{"formula": "isolated slab with 6 metal-atom layers built from bulk ferroelectric Pca21 ZrO₂ in the (001) orientation", "case": "c as the polar axis, 1×2 supercell of area 53 Å², positive and negative faces capped with 2 OH⁻ and 2 H⁺ respectively, 1 Zr replaced by Ce in the cation layer nearest the positive face", "xc": "r2SCAN+rVV10", "remark": "not checked against measurements", "ΔE_sol per Ce, C1 CeO₂ → m-ZrO₂ [eV per Ce]": -0.188}